Sn<sub>6</sub>As<sub>5</sub> (C2/m) was studied in r2SCAN+rVV10, where its N(E<sub>F</sub>) equals 0.37 per eV per atom.

PrBC (P2<sub>1</sub>2<sub>1</sub>2<sub>1</sub>) was studied in r2SCAN meta-GGA, where its N(E<sub>F</sub>) equals 0.25 per eV per atom.

Within r2SCAN meta-GGA, Sm<sub>2</sub>Pt<sub>6</sub>P<sub>3</sub> (I4<sub>1</sub>/amd) is found to have a N(E<sub>F</sub>) of 0.47 per eV per atom.

SrPdAs (P6<sub>3</sub>/mmc) was studied in r2SCAN meta-GGA, where its N(E<sub>F</sub>) equals 0.61 per eV per atom.